Relaxed structures from a DFT study of these cases:
- an O vacancy with added Cl near the interface of amorphous HfO2 on monolayer WSe2
- an O vacancy near the interface of amorphous HfO2 on monolayer WSe2

They can include metastable forms and reference structures, such as a clean host or a free molecule. Learned potentials proposed many of the starting structures, and made any amorphous part.

A periodic cell (ClH8Hf50O103Se32W16, net moment 1 μB), relaxed in r2SCAN+rVV10:
210
Lattice="13.1978 0 0 0 11.4296 0 0 0 20.1295" pbc="T T T"
Se 5.271 0.626 1.462
Se 8.605 0.573 1.49
Se 11.924 0.595 1.514
Se 0.338 3.437 1.53
Se 6.921 3.438 1.488
Se 10.279 3.433 1.498
Se 5.245 6.311 1.508
Se 8.6 6.326 1.481
Se 11.915 6.281 1.534
Se 0.342 9.146 1.544
Se 6.962 9.194 1.517
Se 10.279 9.155 1.502
Se 1.98 0.55 1.58
Se 3.601 3.405 1.555
Se 1.978 6.303 1.562
Se 3.592 9.217 1.586
W 8.609 2.498 3.134
W 6.941 5.369 3.133
W 1.953 2.466 3.215
W 5.286 2.453 3.189
W 11.888 2.483 3.198
W 0.332 5.332 3.213
W 3.627 5.34 3.19
W 10.243 5.339 3.162
W 1.969 8.203 3.229
W 5.28 8.231 3.159
W 8.621 8.222 3.16
W 11.892 8.189 3.197
W 0.313 11.04 3.227
W 3.711 11.12 3.231
W 6.885 11.118 3.161
W 10.286 11.053 3.158
Se 8.61 0.578 4.761
Se 3.606 3.428 4.836
Se 10.22 3.443 4.838
Se 6.975 3.453 4.796
Se 5.298 6.316 4.793
Se 8.585 6.306 4.807
Se 6.948 9.179 4.815
Se 1.987 0.564 4.891
Se 11.872 0.59 4.882
Se 0.315 3.437 4.884
Se 1.98 6.285 4.869
Se 11.864 6.284 4.869
Se 0.322 9.139 4.895
Se 3.657 9.169 4.875
Se 10.242 9.163 4.852
Se 5.362 0.651 4.971
H 2.933 5.893 7.007
H 5.868 6.697 7.019
O 5.2 3.535 7.183
H 8.509 7.099 7.296
H 0.384 0.414 7.483
O 3.524 6.156 7.729
O 0.158 10.931 7.725
Cl 8.25 1.343 7.768
O 0.995 2.175 7.78
Hf 5.71 1.794 7.855
O 6.16 6.35 7.879
O 11.077 2.511 7.95
O 8.428 7.76 8
O 3.933 0.968 8.18
O 2.855 9.445 8.209
O 13.149 5.138 8.519
Hf 12.774 3.263 8.635
O 1.062 7.747 8.573
Hf 4.985 4.778 8.722
O 11.962 8.717 8.945
O 6.045 11.343 8.983
Hf 2.393 1.934 9.124
O 10.72 6.449 9.051
Hf 3.005 7.588 9.124
Hf 0.691 9.734 9.121
O 3.21 3.827 9.216
Hf 10.042 8.306 9.311
O 5.077 8.627 9.327
Hf 4.112 10.526 9.3
O 5.916 2.939 9.522
Hf 6.858 7.505 9.469
Hf 10.137 2.073 9.574
O 8.864 3.787 9.6
Hf 12.761 6.773 9.589
O 2.128 0.002 9.808
O 8.137 9.237 9.852
Hf 7.805 11.23 9.93
O 9.914 11.278 9.861
O 6.522 5.489 10.171
O 4.139 6.145 10.198
O 0.878 2.972 10.27
O 11.881 1.332 10.408
O 11.362 3.659 10.412
Hf 9.945 5.233 10.612
O 1.677 6.295 10.627
O 2.29 9.074 10.647
O 8.796 7.053 10.719
O 8.344 1.549 10.883
Hf 7.297 3.402 10.938
Hf 2.361 4.426 11.027
O 13.128 10.582 10.963
O 3.218 2.08 11.134
O 13.141 8.049 11.242
O 10.502 8.981 11.24
O 11.594 6.101 11.421
O 4.289 10.784 11.374
Hf 11.241 11.066 11.46
O 6.406 7.871 11.576
O 7.088 10.535 11.691
Hf 12.704 2.663 11.89
Hf 5.253 6.096 11.907
Hf 1.78 11.027 11.853
O 8.865 4.371 12.104
Hf 8.464 8.742 12.088
Hf 1.736 7.78 12.165
O 6.332 1.922 12.251
O 0.902 4.277 12.423
O 3.776 4.721 12.385
Hf 4.428 1.319 12.46
O 6.344 4.463 12.492
O 3.84 7.833 12.47
Hf 5.278 9.38 12.624
O 0.812 1.259 12.693
Hf 11.707 7.67 12.698
O 11.282 1.244 12.809
O 9.363 10.686 12.906
Hf 7.645 0.528 13.182
O 1.397 9.538 13.187
O 3.002 0.181 13.407
O 11.819 3.727 13.401
O 9.739 8.038 13.509
O 11.892 9.597 13.63
O 5.629 11.317 13.642
O 8.577 2.253 13.749
O 0.445 7.164 13.66
O 7.145 8.944 13.706
Hf 7.847 4.23 13.905
O 3.711 2.513 13.997
O 7.975 6.228 14.101
O 5.231 6.319 14.068
Hf 0.075 5.086 14.186
O 11.461 6.207 14.185
Hf 10.543 2.429 14.287
Hf 1.909 1.542 14.508
Hf 4.27 4.393 14.457
O 2.647 5.633 14.58
O 4.789 9.021 14.637
Hf 10.217 10.075 14.826
O 0.728 3.151 14.867
O 6.235 3.868 15.052
O 9.597 4.26 15.135
Hf 6.645 7.547 15.111
Hf 0.341 9.425 15.056
O 7.715 11.346 15.13
Hf 9.752 6.491 15.172
O 10.195 0.69 15.337
Hf 3.484 7.315 15.277
O 1.234 11.253 15.465
Hf 5.62 10.738 15.594
O 2.051 8.62 15.8
O 10.178 8.358 15.935
O 11.94 10.352 16.003
O 11.519 2.608 16.125
O 13.17 5.202 16.195
O 7.961 6.844 16.448
O 5.186 7.107 16.41
O 2.31 2.086 16.506
O 4.221 4.01 16.536
O 6.683 9.341 16.591
O 6.078 1.135 16.653
O 4.01 11.078 16.826
O 8.139 2.857 16.861
Hf 0.255 3.222 16.929
O 12.869 8.04 16.856
Hf 8.32 0.781 16.96
Hf 6.203 3.398 17.059
O 10.219 5.83 17.095
O 2.938 6.591 17.079
O 9.63 10.597 17.149
Hf 11.412 0.585 17.164
Hf 10.098 3.728 17.283
Hf 1.964 0.151 17.439
O 0.097 1.197 17.618
Hf 10.816 8.894 17.805
Hf 12.375 6.118 17.943
Hf 1.676 8.02 17.852
O 9.971 1.685 18.017
O 6.454 5.139 18.028
Hf 3.226 3.128 18.116
O 11.904 4.096 18.193
Hf 4.735 6.478 18.237
Hf 8.166 6.428 18.344
O 1.389 9.961 18.341
O 1.426 3.777 18.395
O 7.322 0.044 18.548
Hf 5.099 0.513 18.461
O 5.241 2.599 18.648
O 8.872 8.366 18.587
Hf 7.085 9.423 18.569
O 11.75 10.537 18.697
O 3.131 1.139 18.807
O 8.998 4.561 18.921
O 0.807 6.624 18.897
O 6.459 7.488 18.897
O 3.605 8.092 18.909
H 12.688 10.418 18.944
O 11.262 7.4 18.952
O 3.627 4.982 19.144
H 4.109 8.923 19.142
O 5.252 10.07 19.121
H 2.708 5.297 19.269
H 8.491 3.981 19.506

A periodic cell (ClH8Hf50O103Se32W16, charge +1), relaxed in r2SCAN+rVV10:
210
Lattice="13.1978 0 0 0 11.4296 0 0 0 20.1295" pbc="T T T"
Se 8.68 0.524 1.466
Se 11.996 0.536 1.509
Se 5.326 0.56 1.55
Se 0.408 3.39 1.523
Se 6.993 3.39 1.487
Se 10.343 3.382 1.488
Se 5.312 6.25 1.526
Se 11.992 6.223 1.536
Se 8.664 6.269 1.483
Se 0.425 9.097 1.544
Se 7.017 9.123 1.513
Se 10.345 9.093 1.495
Se 2.044 0.511 1.565
Se 3.667 3.371 1.553
Se 2.053 6.259 1.579
Se 3.671 9.142 1.587
W 8.677 2.437 3.13
W 7.014 5.306 3.143
W 10.338 11.001 3.14
W 2.024 2.419 3.213
W 11.954 2.434 3.184
W 5.352 2.465 3.192
W 0.4 5.279 3.216
W 3.691 5.283 3.209
W 10.31 5.288 3.158
W 11.968 8.136 3.188
W 2.055 8.162 3.243
W 5.352 8.172 3.176
W 8.675 8.164 3.156
W 0.402 10.999 3.224
W 3.699 11.025 3.248
W 7.023 11.026 3.158
Se 8.698 0.52 4.763
Se 7.054 3.407 4.795
Se 10.29 3.39 4.832
Se 5.375 6.253 4.815
Se 8.66 6.255 4.815
Se 7.024 9.115 4.824
Se 10.316 9.105 4.831
Se 2.036 0.53 4.907
Se 11.935 0.533 4.857
Se 5.402 0.572 4.88
Se 0.373 3.384 4.873
Se 3.665 3.376 4.853
Se 2.039 6.237 4.879
Se 11.932 6.234 4.864
Se 0.387 9.097 4.896
Se 3.729 9.103 4.897
H 3.046 5.973 7
H 6.162 6.693 7.041
H 9.136 10.593 7.135
O 5.282 3.647 7.166
H 0.42 0.583 7.446
Cl 8.234 1.598 7.644
O 1.018 2.405 7.747
O 3.612 6.249 7.737
O 0.22 11.092 7.672
O 8.809 10.033 7.85
Hf 5.731 1.879 7.862
O 6.382 6.388 7.934
O 11.137 2.485 7.961
O 3.913 1.091 8.123
O 2.798 9.545 8.18
O 12.866 5.34 8.471
Hf 12.731 3.43 8.626
O 1.022 7.8 8.638
Hf 5.005 4.832 8.73
O 12.013 8.978 8.813
O 6.042 11.409 8.879
Hf 2.39 2.068 9.082
O 10.376 6.929 9.08
Hf 2.997 7.684 9.117
Hf 0.749 9.86 9.056
O 5.027 8.807 9.247
Hf 10.083 8.962 9.156
Hf 4.094 10.656 9.242
O 3.206 3.981 9.265
O 5.824 2.919 9.528
Hf 12.48 6.998 9.483
Hf 10.103 2.2 9.581
O 8.828 3.877 9.55
Hf 6.526 7.501 9.664
Hf 7.854 11.087 9.692
O 2.129 0.123 9.759
O 7.992 8.939 9.819
O 9.954 11.007 9.95
O 4.486 6.526 10.096
O 6.477 5.329 10.246
O 0.802 3.007 10.253
O 11.332 3.716 10.361
O 11.646 1.333 10.598
O 8.329 1.487 10.61
Hf 9.762 5.411 10.568
O 2.294 9.155 10.634
O 1.982 6.335 10.661
Hf 7.287 3.362 10.917
O 13.136 10.649 10.927
O 3.205 2.168 11.124
Hf 2.274 4.392 11.112
O 8.508 6.869 11.133
O 13.093 8.025 11.176
O 10.447 8.919 11.229
O 11.483 6.159 11.294
O 4.302 10.854 11.315
O 7.22 10.499 11.57
Hf 11.248 11.009 11.632
O 6.207 7.899 11.669
Hf 1.785 11.123 11.79
Hf 12.61 2.677 11.911
Hf 5.262 6.012 11.976
O 8.851 4.268 12.061
Hf 1.697 7.808 12.108
Hf 8.415 8.658 12.09
O 6.392 1.845 12.172
Hf 4.461 1.347 12.404
O 0.799 4.35 12.434
O 3.76 4.752 12.355
O 6.313 4.364 12.549
O 0.859 1.359 12.649
O 3.708 7.874 12.633
Hf 11.647 7.652 12.667
Hf 5.165 9.392 12.664
O 11.419 1.172 13.004
O 9.415 10.71 12.965
Hf 7.67 0.443 13.141
O 1.372 9.627 13.11
O 3.025 0.221 13.355
O 11.771 3.716 13.435
O 11.879 9.626 13.508
O 0.411 7.184 13.615
O 9.728 8.099 13.588
O 5.633 11.303 13.6
O 8.595 2.184 13.714
O 7.083 8.954 13.704
Hf 7.888 4.188 13.892
O 3.756 2.538 13.965
O 7.985 6.195 14.116
O 11.417 6.19 14.137
O 5.245 6.306 14.06
Hf 0.02 5.103 14.229
Hf 10.537 2.373 14.345
Hf 1.943 1.6 14.476
Hf 4.319 4.386 14.509
O 2.675 5.589 14.6
O 4.74 9.045 14.677
O 0.725 3.176 14.877
Hf 0.395 9.546 14.89
Hf 10.223 10.029 14.865
O 6.289 3.86 15.092
Hf 6.642 7.54 15.117
O 7.705 11.299 15.12
O 9.591 4.217 15.162
Hf 9.744 6.463 15.213
Hf 3.437 7.323 15.234
O 10.121 0.664 15.429
O 1.303 11.292 15.404
Hf 5.646 10.735 15.571
O 1.908 8.555 15.762
O 12.001 10.387 15.888
O 10.252 8.303 15.985
O 11.522 2.557 16.162
O 13.094 5.193 16.245
O 5.149 7.074 16.37
O 2.337 2.088 16.488
O 7.959 6.865 16.458
O 4.252 4 16.554
O 6.664 9.31 16.585
O 6.094 1.111 16.652
O 4.03 11.063 16.82
O 8.164 2.788 16.897
Hf 0.244 3.199 16.939
Hf 8.356 0.72 16.952
Hf 6.238 3.359 17.08
O 10.163 5.772 17.137
O 2.896 6.605 17.056
O 12.742 7.952 17.114
Hf 11.427 0.514 17.19
O 9.682 10.505 17.169
Hf 10.097 3.667 17.329
Hf 1.984 0.137 17.41
O 0.123 1.156 17.601
Hf 1.603 7.974 17.855
Hf 10.823 8.777 17.891
O 6.464 5.113 18.025
O 9.992 1.612 18.059
Hf 3.232 3.104 18.115
Hf 12.355 6.055 18.09
O 11.893 4.017 18.247
Hf 4.708 6.459 18.202
Hf 8.171 6.381 18.347
O 1.396 9.94 18.303
Hf 5.106 0.478 18.438
O 1.426 3.735 18.405
O 7.332 11.414 18.538
O 8.836 8.325 18.635
Hf 7.058 9.372 18.561
O 5.248 2.56 18.665
O 11.83 10.435 18.669
O 3.133 1.112 18.799
H 12.791 10.308 18.824
O 6.424 7.446 18.892
O 3.575 8.053 18.911
O 8.976 4.5 18.958
O 0.833 6.558 18.977
O 3.611 4.97 19.136
O 11.129 7.244 19.082
H 4.071 8.884 19.144
H 2.688 5.287 19.243
O 5.244 10.057 19.157
H 8.441 3.92 19.517

A periodic cell (ClH8Hf50O103Se32W16, charge +1), relaxed in r2SCAN+rVV10:
210
Lattice="13.1978 0 0 0 11.4296 0 0 0 20.1295" pbc="T T T"
Se 5.285 0.633 1.55
Se 8.642 0.604 1.47
Se 11.951 0.614 1.522
Se 0.363 3.463 1.532
Se 6.948 3.465 1.48
Se 10.307 3.458 1.493
Se 5.266 6.328 1.518
Se 8.625 6.345 1.487
Se 11.941 6.309 1.531
Se 0.372 9.176 1.549
Se 6.983 9.203 1.512
Se 10.3 9.174 1.502
Se 1.996 0.589 1.572
Se 3.62 3.437 1.554
Se 1.998 6.334 1.566
Se 3.624 9.223 1.579
W 8.633 2.52 3.128
W 6.966 5.378 3.136
W 1.983 2.495 3.222
W 5.311 2.542 3.193
W 11.913 2.51 3.197
W 0.352 5.359 3.214
W 3.638 5.359 3.196
W 10.274 5.363 3.161
W 2.009 8.237 3.236
W 8.633 8.246 3.161
W 11.918 8.214 3.197
W 5.308 8.254 3.166
W 0.359 11.074 3.233
W 3.655 11.101 3.248
W 6.983 11.106 3.158
W 10.293 11.08 3.153
Se 8.651 0.611 4.767
Se 7.008 3.485 4.799
Se 10.245 3.467 4.837
Se 5.32 6.33 4.794
Se 8.612 6.326 4.803
Se 6.977 9.196 4.824
Se 10.265 9.188 4.847
Se 1.996 0.603 4.914
Se 5.359 0.649 4.88
Se 11.894 0.609 4.871
Se 0.335 3.465 4.886
Se 3.629 3.461 4.853
Se 1.994 6.314 4.87
Se 11.889 6.311 4.87
Se 0.347 9.167 4.898
Se 3.684 9.176 4.891
H 5.831 6.709 7.032
H 2.858 5.815 7.08
O 5.245 3.519 7.185
H 8.499 7.061 7.315
H 0.36 0.403 7.506
Cl 8.207 1.343 7.747
O 3.513 6.138 7.715
O 0.141 10.91 7.718
O 0.968 2.155 7.775
Hf 5.699 1.793 7.931
O 11.05 2.494 7.947
O 6.134 6.349 7.88
O 8.413 7.74 8
O 3.918 0.957 8.182
O 2.843 9.429 8.198
O 13.131 5.121 8.504
Hf 12.75 3.247 8.636
O 1.049 7.729 8.566
Hf 4.965 4.775 8.72
O 11.948 8.696 8.94
O 10.705 6.428 9.048
O 6.031 11.319 8.984
Hf 2.367 1.919 9.125
Hf 2.99 7.575 9.124
Hf 0.671 9.715 9.122
O 3.19 3.814 9.196
Hf 10.028 8.285 9.313
O 5.06 8.612 9.328
Hf 4.09 10.507 9.301
Hf 6.844 7.492 9.475
Hf 10.117 2.062 9.578
O 5.856 2.914 9.564
O 8.841 3.777 9.599
Hf 12.749 6.753 9.585
O 8.124 9.218 9.849
O 2.11 11.416 9.805
Hf 7.791 11.209 9.935
O 9.894 11.271 9.856
O 6.504 5.463 10.164
O 4.125 6.131 10.195
O 0.859 2.959 10.265
O 11.862 1.321 10.408
O 11.344 3.646 10.408
Hf 9.931 5.22 10.613
O 1.663 6.277 10.621
O 2.282 9.058 10.635
O 8.782 7.036 10.722
O 8.319 1.54 10.87
Hf 7.284 3.4 10.951
Hf 2.349 4.406 11.026
O 13.112 10.57 10.96
O 3.201 2.076 11.13
O 13.132 8.037 11.233
O 10.489 8.97 11.238
O 11.582 6.089 11.417
O 4.272 10.774 11.372
Hf 11.226 11.054 11.459
O 6.394 7.856 11.575
O 7.076 10.521 11.691
Hf 12.69 2.65 11.891
Hf 5.235 6.085 11.91
Hf 1.765 11.017 11.854
O 8.85 4.35 12.104
Hf 8.453 8.727 12.092
Hf 1.724 7.765 12.159
O 6.321 1.917 12.261
O 0.892 4.262 12.422
O 3.762 4.709 12.385
Hf 4.415 1.312 12.457
O 6.333 4.459 12.5
O 3.827 7.819 12.464
Hf 5.262 9.368 12.619
O 0.799 1.248 12.692
Hf 11.699 7.658 12.695
O 11.271 1.23 12.811
O 9.352 10.675 12.904
Hf 7.633 0.518 13.183
O 1.388 9.525 13.183
O 2.989 0.174 13.404
O 11.808 3.715 13.401
O 9.731 8.029 13.511
O 11.883 9.586 13.628
O 5.616 11.306 13.633
O 0.437 7.149 13.653
O 7.131 8.934 13.705
O 8.569 2.241 13.753
Hf 7.838 4.218 13.915
O 3.7 2.503 13.997
O 7.968 6.218 14.099
O 5.216 6.31 14.067
Hf 0.065 5.074 14.186
O 11.452 6.198 14.184
Hf 10.534 2.417 14.29
Hf 1.899 1.535 14.508
Hf 4.26 4.382 14.459
O 2.638 5.62 14.586
O 4.774 9.011 14.632
Hf 10.211 10.064 14.823
O 0.716 3.141 14.871
O 6.226 3.863 15.06
O 9.589 4.25 15.14
Hf 6.631 7.534 15.102
Hf 0.333 9.421 15.052
O 7.7 11.335 15.128
Hf 9.744 6.483 15.171
O 10.179 0.679 15.345
Hf 3.47 7.305 15.279
O 1.226 11.244 15.466
Hf 5.608 10.728 15.581
O 2.034 8.609 15.805
O 10.169 8.351 15.936
O 11.931 10.343 16.003
O 11.51 2.597 16.129
O 13.159 5.194 16.197
O 7.949 6.841 16.443
O 5.176 7.1 16.408
O 2.303 2.076 16.508
O 4.214 4 16.541
O 6.065 1.128 16.644
O 6.667 9.335 16.588
O 4.003 11.064 16.826
O 8.13 2.85 16.868
Hf 0.244 3.216 16.931
O 12.854 8.032 16.868
Hf 8.313 0.774 16.955
Hf 6.194 3.389 17.064
O 10.203 5.826 17.101
O 2.929 6.587 17.086
Hf 11.401 0.576 17.168
O 9.62 10.587 17.161
Hf 10.09 3.719 17.285
Hf 1.947 0.144 17.44
O 0.088 1.187 17.623
Hf 10.812 8.886 17.804
Hf 12.365 6.114 17.945
Hf 1.665 8.014 17.857
O 9.962 1.678 18.021
O 6.446 5.132 18.035
Hf 3.218 3.117 18.114
O 11.895 4.09 18.197
Hf 4.728 6.474 18.235
Hf 8.161 6.422 18.333
Hf 5.087 0.5 18.439
O 1.419 3.763 18.402
O 1.379 9.955 18.352
O 7.312 0.041 18.545
O 8.864 8.359 18.594
Hf 7.082 9.418 18.552
O 5.236 2.581 18.658
O 11.75 10.527 18.701
O 3.123 1.126 18.811
O 8.989 4.556 18.928
O 0.799 6.615 18.906
O 6.452 7.486 18.902
O 3.6 8.088 18.919
H 12.694 10.404 18.923
O 11.251 7.393 18.962
O 3.617 4.978 19.147
H 4.108 8.92 19.139
O 5.256 10.076 19.149
H 2.694 5.292 19.24
H 8.459 3.969 19.484

A periodic cell (ClH8Hf50O103Se32W16, charge +1), relaxed in r2SCAN+rVV10:
210
Lattice="13.1978 0 0 0 11.4296 0 0 0 20.1295" pbc="T T T"
Se 8.656 0.579 1.47
Se 11.967 0.588 1.521
Se 0.38 3.438 1.535
Se 6.964 3.441 1.485
Se 10.321 3.434 1.494
Se 5.282 6.3 1.522
Se 8.64 6.318 1.489
Se 11.963 6.278 1.542
Se 10.317 9.149 1.503
Se 6.995 9.177 1.512
Se 2.013 0.564 1.573
Se 5.3 0.612 1.551
Se 3.637 3.415 1.558
Se 2.017 6.308 1.576
Se 0.39 9.149 1.55
Se 3.64 9.197 1.581
W 8.649 2.494 3.131
W 6.983 5.353 3.142
W 1.999 2.469 3.224
W 5.327 2.517 3.197
W 11.928 2.484 3.197
W 0.37 5.33 3.223
W 3.657 5.333 3.204
W 10.288 5.337 3.164
W 2.026 8.212 3.24
W 5.324 8.228 3.168
W 8.649 8.22 3.16
W 11.935 8.189 3.199
W 0.374 11.049 3.233
W 3.672 11.076 3.248
W 6.998 11.082 3.158
W 10.307 11.055 3.153
Se 8.666 0.584 4.769
Se 10.261 3.44 4.839
Se 7.025 3.458 4.803
Se 5.338 6.307 4.8
Se 8.629 6.303 4.807
Se 6.994 9.172 4.824
Se 10.281 9.163 4.847
Se 2.012 0.576 4.914
Se 5.376 0.623 4.882
Se 11.908 0.583 4.87
Se 0.35 3.435 4.889
Se 3.644 3.432 4.858
Se 2.01 6.29 4.876
Se 11.905 6.286 4.874
Se 0.362 9.143 4.9
Se 3.702 9.152 4.892
H 2.934 5.792 6.998
H 5.876 6.684 7.024
O 5.252 3.523 7.197
H 8.512 7.078 7.312
H 0.367 0.399 7.484
O 3.518 6.083 7.713
O 0.137 10.906 7.68
Cl 8.235 1.341 7.752
O 0.975 2.168 7.78
Hf 5.725 1.795 7.932
O 6.16 6.337 7.884
O 11.059 2.514 7.964
O 8.419 7.76 7.993
O 2.921 9.41 8.108
O 3.943 0.968 8.168
O 13.143 5.128 8.515
O 1.048 7.754 8.522
Hf 12.76 3.253 8.653
Hf 4.984 4.774 8.735
O 11.94 8.725 8.92
O 10.705 6.447 9.037
O 6.047 11.326 8.993
Hf 2.385 1.917 9.112
Hf 2.996 7.589 9.055
Hf 0.669 9.732 9.105
O 3.247 3.77 9.286
Hf 10.029 8.307 9.309
O 5.094 8.607 9.305
Hf 4.107 10.492 9.273
Hf 6.855 7.505 9.47
Hf 10.136 2.07 9.6
O 5.882 2.911 9.57
O 8.855 3.796 9.604
Hf 12.748 6.782 9.559
O 2.108 11.383 9.695
O 8.132 9.232 9.849
Hf 7.811 11.222 9.944
O 9.92 11.287 9.883
O 6.492 5.474 10.171
O 4.092 6.136 10.187
O 0.891 2.991 10.278
O 11.893 1.355 10.411
O 11.356 3.674 10.427
O 2.335 9.06 10.541
Hf 9.94 5.242 10.61
O 1.628 6.328 10.598
O 8.788 7.05 10.726
O 8.339 1.558 10.868
O 13.169 10.635 10.933
Hf 7.302 3.409 10.958
Hf 2.317 4.498 11.006
O 3.121 1.813 11.14
O 13.131 8.102 11.188
O 10.49 8.983 11.232
O 11.6 6.129 11.396
O 4.277 10.744 11.364
Hf 11.274 11.061 11.479
O 6.39 7.86 11.572
O 7.094 10.529 11.697
Hf 1.834 11.193 11.771
Hf 12.697 2.705 11.902
Hf 5.225 6.089 11.895
O 8.864 4.369 12.108
Hf 1.731 7.852 12.098
Hf 8.459 8.742 12.1
O 6.352 1.925 12.263
O 0.887 4.325 12.426
O 3.755 4.695 12.364
Hf 4.458 1.298 12.476
O 6.337 4.472 12.501
O 3.815 7.825 12.455
Hf 5.259 9.362 12.615
O 0.815 1.31 12.71
Hf 11.709 7.69 12.673
O 11.281 1.263 12.8
O 9.355 10.682 12.916
O 1.444 9.644 13.082
Hf 7.66 0.52 13.198
O 3.021 0.207 13.422
O 11.842 3.738 13.442
O 9.756 8.065 13.524
O 11.896 9.669 13.509
O 0.457 7.253 13.629
O 5.63 11.305 13.627
O 7.122 8.928 13.71
O 8.576 2.253 13.756
Hf 7.848 4.233 13.914
O 3.747 2.534 13.982
O 5.207 6.321 14.046
O 7.988 6.232 14.1
Hf 0.104 5.13 14.226
O 11.485 6.233 14.176
Hf 10.546 2.43 14.29
Hf 1.946 1.598 14.505
Hf 4.271 4.415 14.462
O 2.614 5.634 14.576
O 4.74 9.022 14.628
Hf 10.246 10.055 14.825
O 0.764 3.205 14.894
Hf 0.415 9.556 14.867
O 6.235 3.888 15.065
O 9.599 4.254 15.136
Hf 6.628 7.529 15.108
O 7.698 11.326 15.137
Hf 9.77 6.485 15.18
O 10.183 0.677 15.325
Hf 3.427 7.328 15.27
O 1.29 11.294 15.429
Hf 5.609 10.725 15.58
O 1.92 8.585 15.782
O 10.215 8.339 15.948
O 12.012 10.363 15.901
O 11.521 2.586 16.121
O 13.127 5.216 16.245
O 7.953 6.846 16.444
O 5.142 7.081 16.383
O 2.337 2.081 16.507
O 4.218 4.024 16.543
O 6.062 1.121 16.644
O 6.643 9.314 16.583
O 4.006 11.052 16.828
O 8.136 2.823 16.866
Hf 0.235 3.227 16.94
Hf 8.339 0.746 16.954
Hf 11.424 0.54 17.138
Hf 6.202 3.382 17.06
O 10.19 5.803 17.108
O 2.884 6.611 17.071
O 12.735 7.967 17.097
O 9.683 10.556 17.114
Hf 10.087 3.696 17.286
Hf 1.962 0.143 17.433
O 0.107 1.174 17.594
Hf 1.586 7.994 17.867
Hf 10.824 8.812 17.85
O 9.981 1.642 18.003
O 6.449 5.126 18.023
Hf 3.221 3.12 18.115
Hf 12.334 6.079 18.071
O 11.877 4.036 18.223
Hf 4.705 6.467 18.216
Hf 8.166 6.409 18.334
O 1.379 9.95 18.337
Hf 5.089 0.498 18.437
O 1.414 3.742 18.415
O 7.328 0.007 18.527
O 8.829 8.361 18.594
Hf 7.045 9.39 18.557
O 5.236 2.581 18.655
O 11.788 10.479 18.657
O 3.127 1.122 18.808
O 8.979 4.53 18.927
O 6.426 7.462 18.896
O 3.569 8.068 18.912
H 12.741 10.357 18.851
O 0.807 6.578 18.978
O 3.598 4.984 19.143
O 11.117 7.288 19.058
H 2.676 5.3 19.249
H 4.058 8.899 19.151
O 5.238 10.081 19.161
H 8.443 3.948 19.482
